Computed values

[LDA] Cd5HgS4Se2 in P3m1, trigonal, neutral point defect V_{S} (site 4 of 4), periodic cell with 36 atoms: calculated largest gap near E_F = 0.420 eV, calculated electronic gap between occupied and empty levels = 0.420 eV
[HSE06] B-ditantalum pentoxide in C2/c, monoclinic, point defect Mo_{Ta}, 12.5% Mo substitution (remark: doubtful): calculated largest gap near E_F = 2.094 eV [experiment: undoped Ta2O5 (phase not stated): band gap 4.0 eV (approximate)]